Calculated properties

[PBEsol ΔSCF on r²SCAN+rVV10 geometries] clean AlN(10-10), surface Al atom (bonded to 3 N, and to F of the adsorbate; 0.1 Å above the adsorbate-free surface's top heavy atom) beside reacted hexafluoroacetylacetone (enol) (split into C5H2F5O2 (on Al and N) and F (on Al)), coverage 1.08 per nm² (remark: its lab check passed, but had no case like this; its calibration, in a metal, may not carry over; other products may be lower): Al 2p3/2 BE (vs. E_vac of the adsorbate-free surface, one-point calibration to experiment) = 77.41 eV
[RPBE ΔSCF on r²SCAN+rVV10 geometries] clean Al(111) surface, surface Al atom (bonded to 7 Al, and to N of the adsorbate; 0.3 Å above the adsorbate-free surface's top heavy atom) beside intact adsorbed N2H4, coverage 0.91 per nm² (remark: its lab check passed, but had no case like this): BE(Al 2p3/2) relative to the Fermi edge with single-line experimental calibration = 73.05 eV, XPS chemical shift of Al 2p3/2 from the substrate component = 0.41 eV
[PBEsol ΔSCF on r²SCAN+rVV10 geometries] bare α-Al2O3(0001), Al atom (bonded to C and 2 Cl, and to 3 O of the surface) of intact adsorbed AlMeCl2, coverage 0.73 per nm² (remark: its lab check passed, but had no case like this; its calibration, in a metal, may not carry over): Al 2p3/2 BE (vs. E_vac of the adsorbate-free surface, one-point calibration to experiment) = 80.05 eV